First-principles data

At the HSE06 level, NaGaTe2 (space group I-42d, no. 122) shows a theoretical max. energy gap near EF of 2.340 eV and a theoretical occupied-unoccupied gap of 2.340 eV.
According to PBEsol+DMFT, AgFeRh4AlGa (space group I-4m2) has a long-time d-shell moment in the paramagnet (maximum over sites) of 2.963 Bohr magnetons and a maximum instantaneous local moment of a d shell of 3.103 Bohr magnetons.
At the r²SCAN level, an Y substitutional on Ca (Y_Ca) in CaLaAuCu (space group F-43m, no. 216) (on 1 of 8 sublattice sites) shows a DOS within ~0.4 eV of EF of 0.654 states/eV per atom.
According to PBEsol, Hf2Rh2In (space group P4/mbm, no. 127) has a volume per atom of 18.0 Å^3/atom.
According to PBEsol, a vanadium substitutional on Hf (site 3 of 3) in Hf5TiC6 (space group P-3m1, no. 164) (on 1 of 20 sublattice sites) has a DOS within ~0.4 eV of EF of 0.178 states/eV per atom.
At the vdW-DF3-opt1 level, Ti4Nb4Mo7Pb (space group Imma, no. 74) (two widely spaced dopants) shows a DOS within ~0.4 eV of EF of 0.966 states/eV per atom.
At the GW (G₀W₀@r²SCAN) level, zinc-blende InP (space group F-43m, no. 216) shows a theoretical max. energy gap near EF of 1.135 eV and a theoretical occupied-unoccupied gap of 1.135 eV. As measured, it has a band gap of 1.35 eV (300 K).
At the r²SCAN level, Li2SiS3 (space group Imm2, no. 44) shows a volume per atom of 19.2 Å^3/atom.
According to LDA, the (11-20) surface of GaAl2N2P (space group P3m1) (10.0 Å film) has a conduction band minimum below the vacuum level of 4.44 eV.
According to HSE06, InGa3Al2N6 (10-10) (space group P31m, no. 157) (4.8 Å thick) has an ionization potential of 6.33 eV.
According to SOGGA, I substituting for Se in La4Te2SeS (space group P2/m) (1 in 4) (remark: doubtful: the average over energy may be far from the value at the Fermi level itself, and can even change the other way) has a DOS within ~0.4 eV of EF of 0.591 states/eV per atom.
According to MACE-MPA-0 (machine-learned potential), BaLa3Mg10Si6 (space group I4mm, no. 107) has a volume per atom of 23.5 Å^3/atom.
At the r²SCAN level, BeP2 (space group C2/c, no. 15) shows an a-axis lattice constant of 10.05 Å, a unit-cell parameter b of 10.05 Å, a c lattice constant of 7.916 Å, a volumetric mass density of 2.487 g/cm3, a mean nearest-neighbor separation of 2.144 Å and a conventional unit cell angle β of 108.4 deg. Measurements on BeP2 (phase not stated) find a density of 2.49 g/cm³.
According to r²SCAN, SrTlO2Br (010) (space group P2_1/m, no. 11) (6.5 Å thick) has a conduction band minimum below the vacuum level of 3.09 eV.
According to r²SCAN, InGaAlSb3 (space group Cm) has a theoretical max. energy gap near EF of 0.689 eV and a theoretical occupied-unoccupied gap of 0.689 eV.
According to PBEsol, a neutral Ag vacancy (V_Ag) (site 6 of 8) in Ag8CuIn3 (space group P3m1, no. 156) (relative to the pure elements, supercell of 48 atoms) has a formation enthalpy of 0.79 eV.
At the r²SCAN+rVV10 level, A15 Fe (001) (9.4 Å thick) shows a magnetization M of 2.78 μB per atom.
At the PBEsol level, a Ga substitutional on Si (Ga_Si) (site 2 of 2) in MoSi7C8 (space group I-4m2, no. 119) (on 1 of 14 sublattice sites) shows a DOS within ~0.4 eV of EF of 0.178 states/eV per atom, a spin polarization near the Fermi level of 8.83 %, a cell spin magnetic moment of 2.575 Bohr magnetons and a largest local magnetic moment (spin contribution) of 0.687 Bohr magnetons.
According to r²SCAN+D3(BJ)-ATM, a sheet of CdI2-type CaI2 (space group P-3m1) (2 layers) has a harmonic average of the effective mass of holes over crystal directions of 0.605 m₀.
According to HSE06, Ba2ZrSnO6 (space group Fm-3m, no. 225) has a volume per atom of 14.3 Å^3/atom.
According to r²SCAN+SOC, NbRuN (space group P4/nmm) has a volume per atom of 12.0 Å^3/atom.
According to SCAN, a neutral Ta antisite on the Mo site (Ta_Mo) in TaMoS4 (space group P-6m2, no. 187) (24-site supercell) has a DOS within ~0.4 eV of EF of 0.450 states/eV per atom.
According to PET-OMAD-S (machine-learned potential), a neutral Cu vacancy (V_Cu) (12-fold site) in SrCu12 (space group C2/m, no. 12) (supercell size: 26 atoms, chemical potential limit: Cu-rich) has a formation enthalpy of 0.93 eV.
At the PBEsol level, a Pt substitutional on Si (Pt_Si) in Hf3Si2 (space group P4/mbm, no. 127) (on 1 of 12 sublattice sites) shows a DOS within ~0.4 eV of EF of 0.698 states/eV per atom.
According to PBEsol, Y6PtZn5 (space group Cmmm, no. 65) has a volume per atom of 21.5 Å^3/atom.
At the PBEsol level, Cu substituting for Mn in a sheet of Ca2MnI6 (1 in 4) (remark: doubtful: the moment doesn't fit the electron count, so bands are partly filled on this k-mesh) shows a cell spin magnetic moment of 15.84 Bohr magnetons and a largest local magnetic moment (spin contribution) of 4.487 Bohr magnetons.
According to LDA, CsRbOsO4 (space group I-4, no. 82) has a bulk modulus of 20 GPa.
According to LDA, a Pd substitutional on Co (Pd_Co) in CoAlSi (space group P2_1/m, no. 11) (on 1 of 12 sublattice sites) has a DOS within ~0.4 eV of EF of 0.456 states/eV per atom.
According to SOGGA11, an In substitutional on Sn (In_Sn) in SnTe3 (space group P4/mmm, no. 123) (on 1 of 8 sublattice sites) (remark: doubtful: it includes the strain energy of another functional's geometry) has a substitution energy of 0.03 eV.
At the r²SCAN+rVV10 level, V5Ir (100) (space group Cmmm, no. 65) (4.3 Å thick) shows a γ_surf of 3.22 J/m2.
At the WC level, a W substitutional on vanadium (W_V) in CaV2O6 (space group C2/m, no. 12) (on 1 of 6 sublattice sites) (remark: doubtful: it includes the strain energy of another functional's geometry) shows a substitution energy of 1.47 eV.
According to vdW-DF2, ScIn3S6 (010) (space group P2_1/m, no. 11) (5.7 Å thick) (remark: doubtful: it includes the strain energy of another functional's geometry) has a γ_surf of 0.28 J/m2.